We ran PBE+D3(BJ) on a neutral gallium vacancy in ordered In$_{0.5}$Ga$_{0.5}$N [P$\bar{4}$m2, #115] (supercell size: 32 atoms) and found that its calculated gap between filled and empty levels is 0.167 eV. When neutral zirconium on the antimony site (3-fold site) in SrZrPd$_2$Sb$_2$ [R3m, #160] (supercell size: 24 atoms) is calculated with r²SCAN, the calculated gap between filled and empty levels is 0.000 eV. When a neutral germanium vacancy in zinc blende Si$_{0.5}$Ge$_{0.5}$ (supercell size: 54 atoms) is calculated with r2SCAN+rVV10, the calculated gap between filled and empty levels is 0.000 eV. When selenium incorporated on the chlorine sublattice (site 6 of 6) in ordered IrCl₁.₅Br₁.₅ [#6] (substitution level 1/12) is calculated with PBE0@PBE, the calculated gap between filled and empty levels is 2.196 eV, the net spin moment of the cell is 1 μB and the largest spin moment on one atom is 0.246 μB. We ran PBE on a neutral hafnium vacancy in a sheet of HfTe$_2$ (supercell size: 36 atoms) and found that its calculated gap between filled and empty levels is 0.000 eV. We ran optB88-vdW on HfSnS$_4$ [P2/m, #10] (biaxial ε$_∥$ = +1.5% in (100) ({0001} in hexagonal indices)) and found that its calculated gap between filled and empty levels is 0.000 eV. We ran HSE06 on a neutral Cr vacancy (6-fold site) in a sheet of Cr3AlO4Cl4 (24-atom cell) and found that its calculated gap between filled and empty levels is 0.623 eV, its net spin moment of the cell is 12 μB and its largest spin moment on one atom is 2.731 μB. We ran PBEsol on substitutional mercury on the indium site (site 1 of 7) in In$_7$As$_6$Sb [R3m, #160] (dopant: Hg, 4.76%) and found that its calculated gap between filled and empty levels is 0.000 eV. When Sn$_2$Pb$_3$SSe$_4$ [Cm, #8] is calculated with rev-vdW-DF2, the calculated gap between filled and empty levels is 0.125 eV. We ran HSE06 on a neutral germanium vacancy (site 2 of 2) in Ge$_3$As$_4$ [P31c, #159] (supercell size: 28 atoms) and found that its calculated gap between filled and empty levels is 0.108 eV. When a neutral lattice vacancy (site 2 of 2) in ST12 Ge (supercell size: 24 atoms) is calculated with HSE06, the calculated gap between filled and empty levels is 0.130 eV. We ran PBE on Mn substituting for Ru in RuSbAs [Pmn21] (under -1% of biaxial strain in the (010) plane (on the ordered crystal's own axes), 25% Mn) (remark: doubtful: the moment doesn't fit the electron count, so bands are partly filled on this k-mesh) and found that its calculated gap between filled and empty levels is 0.000 eV.